Calculations on Mn3VO4 (space group Cmmm) with r²SCAN+U yield a largest site-resolved magnetic moment of 4.26 Bohr magnetons, a magnetization of 0.00 T and a min(E$_{non}$-FM) − E$_{FM}$ of -116 meV per magnetic atom.
Calculations on BaSr$_7$Ti$_4$Tc$_4$O$_{24}$ (space group P4/mmm) with r2SCAN meta-GGA yield a largest site-resolved magnetic moment of 1.43 Bohr magnetons, a magnetization of 0.00 T and a min(E$_{non}$-FM) − E$_{FM}$ of -408 meV per magnetic atom.
Calculations on Fe2CuTlSe2S2 (space group Ccc2) with r2SCAN meta-GGA yield a largest site-resolved magnetic moment of 3.31 Bohr magnetons, a magnetization of 0.00 T and a min(E$_{non}$-FM) − E$_{FM}$ of -403 meV per magnetic atom.
Calculations on Ba$_2$Sr$_2$Mn$_2$TaSbO$_{11}$F (space group I4$_1$) with r2SCAN meta-GGA yield a largest site-resolved magnetic moment of 3.93 Bohr magnetons, a magnetization of 0.00 T and a min(E$_{non}$-FM) − E$_{FM}$ of -8 meV per magnetic atom.
With r²SCAN+U, we obtain for Zn$_2$Ni$_2$O$_5$ (space group Cm) (remark: the magnetic order is undecided) a largest site-resolved magnetic moment of 1.66 Bohr magnetons, a magnetization of 0.26 T, an abs(P(E$_F$)) of 95 % and a min(E$_{non}$-FM) − E$_{FM}$ of 0.0 meV per magnetic atom.
Calculations on GeRuTeO$_7$ (space group P2$_1$/c) with r²SCAN+rVV10 yield a largest site-resolved magnetic moment of 0.93 Bohr magnetons, a magnetization of 0.00 T and a min(E$_{non}$-FM) − E$_{FM}$ of -193.4 meV per magnetic atom.
With r2SCAN meta-GGA, we obtain for MgIrO$_4$ (space group Pnc2) a largest site-resolved magnetic moment of 0.76 Bohr magnetons, a magnetization of 0.00 T and a min(E$_{non}$-FM) − E$_{FM}$ of -92 meV per magnetic atom.
With r2SCAN meta-GGA, we obtain for CoPdBe (space group I4mm) a largest site-resolved magnetic moment of 1.72 Bohr magnetons, a magnetization of 0.58 T, an abs(P(E$_F$)) of 13 % and a min(E$_{non}$-FM) − E$_{FM}$ of 50 meV per magnetic atom.
Calculations on AgNiO$_3$ (space group R-3) with r2SCAN meta-GGA yield a largest site-resolved magnetic moment of 0.32 Bohr magnetons, a magnetization of 0.22 T, an abs(P(E$_F$)) of 89 % and a min(E$_{non}$-FM) − E$_{FM}$ of 20 meV per magnetic atom.
Calculations on Sc2Fe3Ru (space group P63/mmc) with r2SCAN meta-GGA yield a largest site-resolved magnetic moment of 2.65 Bohr magnetons, a magnetization of 0.80 T, an abs(P(E$_F$)) of 18 % and a min(E$_{non}$-FM) − E$_{FM}$ of 36 meV per magnetic atom.
With r²SCAN+rVV10, we obtain for Bi2FeMoO7 (space group P41) (remark: the magnetic order is undecided) a largest site-resolved magnetic moment of 3.85 Bohr magnetons and a magnetization of 0.32 T.
Calculations on CrMnAsF (space group Pmmn) with r²SCAN+rVV10 yield a largest site-resolved magnetic moment of 3.99 Bohr magnetons, a magnetization of 0.00 T, an abs(P(E$_F$)) of 0.00 % and a min(E$_{non}$-FM) − E$_{FM}$ of -172 meV per magnetic atom.